1. F/Si(110) at a coverage of one F on every top-layer Si atom, etch step (*Si)SiF3 + *Si-F → *Si-*Si + SiF4(g) (SiF4 leaving, with a neighbour's F; once the site has reacted with 2 F2), 1.25 nm² slab model: r2SCAN+rVV10 (remark: the saddle covers only a later part of the step) zero-point correction to the activation barrier -0.02 eV
2. fluorinated β-Ga2O3(010) with 11.6×10¹⁴ F/cm², ligand transfer F* + AlCl(CH3)2 → CH3* + AlFCl(CH3), which hands CH3 to a top Ga atom (originally bonded to 3 F and 2 O; already with 1 CH3 in place of as many F), A = 1.37 nm² per surface cell: r2SCAN+rVV10 (remark: the surface is metastable, as it has a lower form) ZPE correction to the activation energy from the adsorbed state 0.02 eV, ΔZPE‡ (separated reactants → TS) 0.09 eV, ΔZPE of adsorption before reaction 0.07 eV
3. H-terminated 4H-SiC(0001) with bilayer steps, reaction Cl(g) + H* → HCl(g) (abstraction by a radical) at a surface C atom at a step's edge, lateral cell area of 2.62 nm²: r2SCAN+rVV10 (remark: other bonds change too) ΔZPE of the activation barrier, relative to the path's initial state -0.21 eV, difference in zero-point energy between the transition state and the separated reactants -0.18 eV, zero-point correction to E_ads before reaction -0.03 eV, zero-point energy correction to the reaction energy from the separated reactants to the separated products -0.12 eV
4. hydroxylated α-cristobalite SiO2(101) surface with a single-silanol density of 4.9 OH/nm², etch step (*NH)(*O)2SiF + CH3F(g) → (*O)2SiF2···*NH(CH3) (CH3F adding across the Si-N back bond; NH in place of one of the site's O neighbours), A = 1.63 nm² per surface cell: r2SCAN+rVV10 ZPE correction to the activation energy from the adsorbed state -0.04 eV, ΔZPE‡ (separated reactants → TS) 0.00 eV, ΔZPE of adsorption before reaction 0.04 eV, zero-point correction to ΔEr, infinitely separated reactants to product 0.14 eV
5. clean GaAs(110), reaction Si (adatom) + Ga (top layer) → Si (top layer) + Ga (adatom) (an adatom's exchange into the top layer), 1.35 nm² cell: r2SCAN+rVV10 zero-point energy correction to the activation energy -0.01 eV, ZPE contribution to the reaction energy ΔE 0.01 eV
6. AlOF (amorphous), ligand transfer F* + Si(CH3)4 → CH3* + SiF(CH3)3, which hands CH3 to a top Al atom (originally bonded to 4 F and 2 O), A = 1.39 nm² per surface cell: r2SCAN+rVV10 (remark: one site of one small amorphous model; the starting site has a lower form) ZPE correction to the activation energy from the adsorbed state -0.02 eV, ΔZPE‡ (separated reactants → TS) -0.02 eV, ΔZPE of adsorption before reaction 0 eV
7. H/Si(001)-(2×1), H-covered everywhere but the reaction site, reaction SiH2CH3* + H* → SiH2* + CH4(g) (elimination from an adsorbed fragment; the group's CH3 leaves with the other site's H) at neighbouring atoms of two dimers in one row (Ge-SiH2CH3 and Ge-H), lateral cell area of 2.36 nm²: r2SCAN+rVV10 zero-point energy correction to the activation energy -0.06 eV
8. amorphous HfO2 with 6.7 OH per nm², reaction O-H* + ZrCp(NMe2)3 → O-Zr(C5H5)(NMe2)2* + HNMe2 (first ligand exchange), 1.19 nm² cell: r2SCAN+rVV10 (remark: one patch of a glass that a learned potential made) ZPE correction to the activation barrier, relative to the adsorbed state -0.10 eV, difference in zero-point energy between the transition state and the separated reactants -0.07 eV, zero-point correction to E_ads before reaction 0.03 eV
9. β-Si3N4(0001) with 6.0 × 10¹⁴ NH2/cm² and 6.0 × 10¹⁴ NH/cm², etch step (*N)2(*NH)SiCl + HF(g) → (*N)2SiClF···*NH2 (HF adding across the Si-N back bond (to *NH)), 1.50 nm² slab model: r2SCAN+rVV10 zero-point energy correction to the barrier relative to the adsorbed reactant 0.03 eV, zero-point correction to the barrier measured from the separated reactants 0.08 eV, ΔZPE for reactant adsorption 0.05 eV, zero-point term in the energy of reaction, referenced to the separated reactants 0.14 eV
10. HfF4 (amorphous), ligand transfer F* + HCl → Cl* + HF, which hands Cl to a top Hf atom (originally bonded to 6 F), A = 1.39 nm² per surface cell: r2SCAN+rVV10 (remark: one site of one small amorphous model) ZPE correction to the activation energy from the adsorbed state -0.05 eV, ΔZPE‡ (separated reactants → TS) 0.02 eV, ΔZPE of adsorption before reaction 0.07 eV, zero-point energy correction to the reaction energy, from separated reactants to separated products 0.05 eV
11. bare c(4×4)β-reconstructed GaAs(001) surface, reaction H2O(g) → OH* + H* (dissociative adsorption) at the two atoms of one dimer (bare As and bare As), middle dimer of the dimer group, 1.28 nm² slab cell: r2SCAN+rVV10 ZPE correction to the activation barrier, relative to the adsorbed state -0.13 eV, difference in zero-point energy between the transition state and the separated reactants -0.08 eV, zero-point correction to E_ads before reaction 0.04 eV, change in the product's energy relative to the separated reactants on including ZPE -0.03 eV
12. Cl-covered Si(001)-2×1, strained by −3.0% in its plane, reaction Sn (second layer) + Si (top layer) → Sn (top layer) + Si (second layer) (direct exchange between the top two layers; the two bonded atoms swap places directly, with no adatom or vacancy to help), 2.22 nm² cell: r2SCAN+rVV10 zero-point energy correction to the activation energy -0.04 eV, ZPE contribution to the reaction energy ΔE -0.01 eV
13. otherwise bare InP(001)-(2×4) with surface heterodimers, reaction AsH3(g) + Cl* → AsH2* + HCl(g) (exchange with a surface group; the molecule's H atom bonds to the surface group's Cl atom, and the rest of the molecule stays on the surface) at a surface In atom, H on an adjacent P, 2.77 nm² surface cell: r2SCAN+rVV10 ZPE correction to the activation barrier, relative to the adsorbed state -0.06 eV, difference in zero-point energy between the transition state and the separated reactants -0.02 eV, zero-point correction to E_ads before reaction 0.04 eV, zero-point energy correction to the reaction energy from the separated reactants to the separated products -0.03 eV
14. NH2- and H-covered GaN(10-10), each outermost Ga bearing one NH2 and each outermost N one H, reaction N-H* + N-GaMe2* → (N)2GaMe* + CH4 (later ligand exchange; following N-H* + GaMe3 → N-GaMe2* + CH4; the grafted Ga is bonded to one N and one NH2 of the surface), lateral cell area of 0.99 nm²: r2SCAN+rVV10 zero-point energy correction to the activation energy -0.13 eV
15. clean InAs(110), reaction Te (adatom) + As (top layer) → Te (top layer) + As (adatom) (an adatom's exchange into the top layer), 1.57 nm² cell: r2SCAN+rVV10 zero-point energy correction to the activation energy -0.01 eV, ZPE contribution to the reaction energy ΔE 0.00 eV
16. hydroxylated α-Al2O3(0001), with 15.3 bridging OH per nm², etch step *Al + *OH + HF(g) + NH3(g) → *Al-F + H2O(g) + NH3(g) (HF turning OH into H2O, with NH3 as the proton's relay), 1.37 nm² cell: r2SCAN+rVV10 ZPE correction to the activation energy from the adsorbed state 0.04 eV, ΔZPE‡ (separated reactants → TS) 0.20 eV, ZPE correction to the coadsorption energy of the two reactant molecules before reaction 0.16 eV
17. Ge(111) with each top-layer Ge atom bearing one H, reaction Ge-H* + HfCl4 → Ge-HfCl3* + HCl (ligand exchange on a hydrogen-ended surface), lateral cell area of 1.25 nm²: r2SCAN+rVV10 ZPE correction to the activation barrier, relative to the adsorbed state -0.06 eV, difference in zero-point energy between the transition state and the separated reactants -0.05 eV, zero-point correction to E_ads before reaction 0.00 eV, zero-point energy correction to the reaction energy from the separated reactants to the separated products -0.03 eV
18. bare Ru(0001) surface, reaction Et* → CH2=CH2* + H* (ligand's decomposition on a metal; following C2H6 → Et* + H), lateral cell area of 1.01 nm²: r2SCAN+rVV10 zero-point energy correction to the activation energy -0.15 eV, ZPE contribution to the reaction energy ΔE -0.12 eV
19. otherwise H-covered Si(001)-2×1, with one As atom in the nearest like top site that isn't bonded to the site, reaction Cl* + H* → HCl(g) (recombinative desorption) at the two atoms of one dimer (Si-Cl and Si-H), no H on As, 2.36 nm² cell: r2SCAN+rVV10 (remark: the saddle may be that of another motion) zero-point energy correction to the activation energy -0.05 eV
20. otherwise H-covered 4H-SiC(0001) with bilayer steps, reaction CH3* + H* → CH2* + H2(g) (elimination from an adsorbed fragment; the group's H leaves with the other site's H) at an atom of a step's edge and the lower terrace's nearest (C-CH3 and Si-H), 2.62 nm² cell: r2SCAN+rVV10 zero-point energy correction to the activation energy -0.19 eV, zero-point energy correction to the reaction energy to the separated products -0.29 eV
21. SrTiO3(001) (tetragonal phase, SrO termination, no adsorbates), etch step CF4(g) → CF3 (on 1 O and 1 Sr) + F (on 4 Sr and 1 Ti) (CF4 breaking its C-F bond), A = 1.21 nm² per surface cell: r2SCAN+rVV10 ZPE correction to the activation energy from the adsorbed state -0.08 eV, ΔZPE‡ (separated reactants → TS) -0.07 eV, ΔZPE of adsorption before reaction 0.02 eV, zero-point correction to ΔEr, infinitely separated reactants to product -0.01 eV
22. Au(111) with 3.4×10¹⁴ F/cm² on its terrace, etch step *AuF2 + *F → AuF3(g) (the Au is an adatom, and takes F from the terrace), A = 1.16 nm² per surface cell: r2SCAN+rVV10 ZPE correction to the activation energy 0.01 eV, zero-point correction to the reaction energy to the separated products 0.00 eV
23. NH2- and H-covered AlN(10-10), each outermost Al bearing one NH2 and each outermost N one H, reaction N-H* + MoO2Cl2 → N-MoO2Cl* + HCl (first ligand exchange), lateral cell area of 0.93 nm²: r2SCAN+rVV10 ZPE correction to the activation barrier, relative to the adsorbed state -0.15 eV, difference in zero-point energy between the transition state and the separated reactants -0.04 eV, zero-point correction to E_ads before reaction 0.11 eV, zero-point energy correction to the reaction energy from the separated reactants to the separated products -0.14 eV
24. (100) face of MgO with no preadsorbed species, etch step COF2(g) → COF (on 1 Mg and 1 O) + F (on 2 Mg) (COF2 breaking its C-F bond), 1.41 nm² slab model: r2SCAN+rVV10 (remark: the path starts from an adduct; the saddle covers only a later part of the step; the saddle may be that of another motion) zero-point correction to the activation barrier (from the start of the path) 0.00 eV
25. α-AlF3 (01-12) surface with one additional AlF3 unit on it, ligand transfer F* + AlCl2(CH3) → Cl* + AlFCl(CH3), which hands Cl to the added Al atom (originally bonded to 5 F), A = 1.92 nm² per surface cell: r2SCAN+rVV10 ZPE correction to the activation energy from the adsorbed state -0.02 eV, ΔZPE‡ (separated reactants → TS) 0.04 eV, ΔZPE of adsorption before reaction 0.06 eV, zero-point energy correction to the reaction energy, from separated reactants to separated products -0.01 eV
26. bare Mo(110), reaction SiH4 → SiH3* + H* (dissociative adsorption), 1.12 nm² cell: r2SCAN+rVV10 ZPE correction to the activation barrier, relative to the adsorbed state -0.02 eV, difference in zero-point energy between the transition state and the separated reactants -0.05 eV, zero-point correction to E_ads before reaction -0.02 eV, change in the product's energy relative to the separated reactants on including ZPE -0.03 eV
27. bare Re(0001), etch step NF3(g) → F (on 1 Re) + NF2 (on 1 Re) (NF3 breaking its N-F bond), 1.05 nm² cell: r2SCAN+rVV10 ZPE correction to the activation energy from the adsorbed state -0.04 eV, ΔZPE‡ (separated reactants → TS) -0.04 eV, ΔZPE of adsorption before reaction 0 eV, zero-point correction to ΔEr, infinitely separated reactants to product -0.03 eV